Computed values

Ru atom dissolved interstitially in amorphous La2Si2O7, net charge 0, mean of the cells by HSE06 on r²SCAN geometries (remark: not checked against measurements; a learned potential made the glass) → migration barrier over 10 Å from the lowest-energy site 2.11 eV
an extra Pb atom in fluorosilicate glass (SiOF) with 7% F, charge +1, mean over cells by HSE06 on r²SCAN geometries (remark: not checked against measurements; the glass is a bond-switching model) → migration barrier over 10 Å from the lowest-energy site 1.29 eV
an extra Na atom in amorphous Ta3N5, charge +1, mean over cells by DFT (r2SCAN) (remark: not checked against measurements; a learned potential made the glass) → migration barrier over 10 Å from the lowest-energy site 3.89 eV
an extra In atom in amorphous SiOₓ with x = 1.5, charge +1, mean over cells by DFT (r2SCAN) (remark: not checked against measurements; the glass is a bond-switching model) → migration barrier over 10 Å from the lowest-energy site 1.42 eV
an extra Ni atom in amorphous CaMgSi2O6, charge 0, mean over cells by r²SCAN+rVV10 on r²SCAN geometries (remark: not checked against measurements; a learned potential made the glass) → migration barrier over 10 Å from the lowest-energy site 2.04 eV
Al atom dissolved interstitially in amorphous AlN, net charge +3, mean of the cells by DFT (r2SCAN) (remark: not checked against measurements; a learned potential made the glass; a lower path may be missing) → migration barrier over 10 Å from the lowest-energy site 3.65 eV
Zn atom dissolved interstitially in amorphous In2O3, net charge +2, mean of the cells by PBEsol on r²SCAN geometries (remark: not checked against measurements; a learned potential made the glass; a lower path may be missing) → migration barrier over 10 Å from the lowest-energy site 1.87 eV
an extra Na atom in amorphous CaMgSi2O6, charge 0, mean over cells by DFT (r2SCAN) (remark: not checked against measurements; a learned potential made the glass; charge or spin leaves the guest in some cells) → migration barrier over 10 Å from the lowest-energy site 2.17 eV
an extra K atom in hydrogenated amorphous silicon carbonitride (SiCN:H) with 21% H, charge 0, mean over cells by DD-PBE0 on r²SCAN geometries (remark: not checked against measurements; the glass is a bond-switching model; charge or spin leaves the guest in some cells; the guest binds to a flaw of the glass in some cells; a lower path may be missing) → migration barrier over 10 Å from the lowest-energy site 2.73 eV
Co atom dissolved interstitially in amorphous HfSiO4, net charge 0, mean of the cells by DFT (r2SCAN) (remark: not checked against measurements; a learned potential made the glass; charge or spin leaves the guest in some cells; an electronic state is unsure) → migration barrier over 10 Å from the lowest-energy site 1.34 eV
K atom dissolved interstitially in amorphous CaMgSi2O6, net charge 0, mean of the cells by HSE06 on r²SCAN geometries (remark: not checked against measurements; a learned potential made the glass; charge or spin leaves the guest in some cells; an electronic state is unsure) → migration barrier over 10 Å from the lowest-energy site 2.32 eV
an extra Rb atom in hydrogenated amorphous silicon carbonitride (SiCN:H) with 39% H, charge +1, mean over cells by r²SCAN+rVV10 on r²SCAN geometries (remark: not checked against measurements; the glass is a bond-switching model) → migration barrier over 10 Å from the lowest-energy site 0.84 eV
yttrium interstitial in hydrogenated silicon nitride glass (SiN:H), 20 at.% hydrogen, net charge +1, mean of the cells by r²SCAN+rVV10 on r²SCAN geometries (remark: not checked against measurements; the glass is a bond-switching model; a lower path may be missing) → migration barrier over 10 Å from the lowest-energy site 4.00 eV
an extra Al atom in borosilicate glass with four B to 15 Si, charge +1, mean over cells by r²SCAN+rVV10 on r²SCAN geometries (remark: not checked against measurements; the glass is a bond-switching model) → migration barrier over 10 Å from the lowest-energy site 2.63 eV
an extra Mo atom in borosilicate glass with four B to 15 Si, charge 0, mean over cells by PBEsol on r²SCAN geometries (remark: not checked against measurements; the glass is a bond-switching model) → migration barrier over 10 Å from the lowest-energy site 1.65 eV
Cu atom dissolved interstitially in amorphous In2O3, net charge +2, mean of the cells by PBEsol on r²SCAN geometries (remark: not checked against measurements; a learned potential made the glass) → migration barrier over 10 Å from the lowest-energy site 2.06 eV